According to MACE-MPA-0 (machine-learned potential), CsScOS (space group Pmm2) has a lowest optical phonon at the zone centre (negative if imaginary) of 59.02 cm⁻¹.

At the PBE level, marcasite-type RuAs2 (space group Pnnm) shows a lowest optical phonon at the zone centre (negative if imaginary) of 124.8 cm⁻¹.

At the Stillinger-Weber (force field) level, CdHg7S6Te2 (space group P3m1) shows a lowest optical phonon at the zone centre (negative if imaginary) of 18.54 cm⁻¹.

According to Stillinger-Weber (force field), Zn3SeTe2 (space group P3m1) has a lowest optical phonon at the zone centre (negative if imaginary) of 54.90 cm⁻¹.

At the MACE-MPA-0 (machine-learned potential) level, TlGaPAs (space group Pmm2) (+1.5% biaxial strain in the (001) plane) shows a lowest optical phonon at the zone centre (negative if imaginary) of 49.68 cm⁻¹.

At the PET-OMAD-S (machine-learned potential) level, Cd3ZnSe3Te (space group P3m1) shows a lowest optical phonon at the zone centre (negative if imaginary) of 26.44 cm⁻¹.

At the PET-OMAD-S (machine-learned potential) level, ZrTa3Si4 (space group Pmm2) shows a lowest optical phonon at the zone centre (negative if imaginary) of 21.99 cm⁻¹.

At the PET-MAD-S 1.6 (machine-learned potential) level, Th2Sn (space group I4/mcm) (on the lattice of Th2Ge) shows a lowest optical phonon at the zone centre (negative if imaginary) of 49.55 cm⁻¹.

According to LDA, fluorite-type CoSi2 (space group Fm-3m) (+1.2% uniaxial strain along [111]) has a lowest optical phonon at the zone centre (negative if imaginary) of 334.4 cm⁻¹.

According to PBEsol, SnPbGe2 (space group Pmm2) has a lowest optical phonon at the zone centre (negative if imaginary) of 27.25 cm⁻¹.

According to PBEsol, In2NP (space group Pmn21) has a lowest optical phonon at the zone centre (negative if imaginary) of 41.87 cm⁻¹.

At the PET-OMat-S (machine-learned potential) level, Nb4Pt3P8 (space group P-4m2) shows a lowest optical phonon at the zone centre (negative if imaginary) of -131.5 cm⁻¹.

According to PET-OMAD-S (machine-learned potential), Ge2In2STe4 (space group Cm) has a lowest optical phonon at the zone centre (negative if imaginary) of -131.1 cm⁻¹.

At the PET-OMat-S (machine-learned potential) level, RuCu2Al6 (space group P-3m1) shows a lowest optical phonon at the zone centre (negative if imaginary) of 80.84 cm⁻¹.

At the optB88-vdW level, ordered Zr0.5Ti0.5S2 (space group P-3m1) (+3.6% shear strain between [0001] and [1-100]) shows a lowest optical phonon at the zone centre (negative if imaginary) of -68.87 cm⁻¹.

At the PBEsol level, Rb2TaNbO6 (space group P4/mmm) (on the lattice of K2TaNbO6) shows a lowest optical phonon at the zone centre (negative if imaginary) of -166.6 cm⁻¹, a mean electronic relative permittivity of 6.215 and a long-wavelength refractive index (mean over directions) of 2.493.

At the PBEsol level, stishovite (SiO2) (space group P42/mnm) shows a lowest optical phonon at the zone centre (negative if imaginary) of 216.9 cm⁻¹, a mean electronic relative permittivity of 3.466, a long-wavelength refractive index (mean over directions) of 1.862 and a birefringence (extraordinary less ordinary index) of 0.048. When SiO2 (P42/mnm) is measured, the refractive index is 1.8 (stishovite, at 589 nm, mineral, anisotropic) and the size of the birefringence is 0.027 (stishovite, at 589 nm, uniaxial positive). When SiO2 (phase not stated) is measured, the electronic permittivity is 2.3 (square of refractive index).

According to PBE, Li9Ge4 (space group P63/mmc) has a lowest optical phonon at the zone centre (negative if imaginary) of 34.83 cm⁻¹.

According to PBEsol, Bi2O2Se (space group I4/mmm) has a lowest optical phonon at the zone centre (negative if imaginary) of 55.54 cm⁻¹.

According to PBEsol, CuInSe2 (space group P-4m2) has a lowest optical phonon at the zone centre (negative if imaginary) of 49.97 cm⁻¹.

According to PET-MAD-S 1.6 (machine-learned potential), cubic SrTiO3 (space group Pm-3m) (+1% uniaxial strain along [110]) has a lowest optical phonon at the zone centre (negative if imaginary) of -108.8 cm⁻¹.

According to PET-MAD-S 1.6 (machine-learned potential), hexagonal close-packed Li has a lowest optical phonon at the zone centre (negative if imaginary) of 126.7 cm⁻¹.

According to PBEsol, Cu2ZnTiS4 (space group I-42m) has a lowest optical phonon at the zone centre (negative if imaginary) of 69.77 cm⁻¹.

According to PET-MAD-S 1.6 (machine-learned potential), ordered Si0.5Sn0.5 (space group Pmma) (-3.6% biaxial strain in the (100) plane) has a lowest optical phonon at the zone centre (negative if imaginary) of 67.33 cm⁻¹.